Simulation summary

Crystal & Symmetry & System & Method & Remark & Surface energy [J/m2] \\
\hline
tetragonal Si$_2$V$_2$W & P4/mbm & (100) surface, film 16.1 angstroms in thickness & PBEsol & - & 2.62 \\
Ta4WMo & P4/mmm & (110) surface, 9.1 Å film & HSE06 & doubtful: it includes the strain energy of another functional's geometry & 2.82 \\